DFT results

With r²SCAN, we obtain for Ti6SiC4 in Cmcm, orthorhombic a mean net atomic charge of Ti from Bader analysis of 1.56 e, a mean net atomic charge of Si from Bader analysis of -1.63 e and a mean net atomic charge of C from Bader analysis of -1.93 e.

Calculations on Cr2MnFe in F-43m, cubic with r²SCAN yield a volume per atom of 12.6 Å³/atom.

Calculations on La3Pd12Ga in P4/mmm, tetragonal with r²SCAN yield a nearest-neighbour Pd–Ga distance of 2.70 angstrom, a shortest Pd–Pd bond length of 2.70 angstrom and a nearest-neighbour La–Pd distance of 2.96 angstrom.

Calculations on Y3Au2In3 in P-62m with r²SCAN yield an optical reflectivity R at 450 nm of 48 %, an optical reflectivity R at 550 nm of 49 %, an optical reflectivity R at 633 nm of 64 % and an optical reflectivity R at 650 nm of 65 %.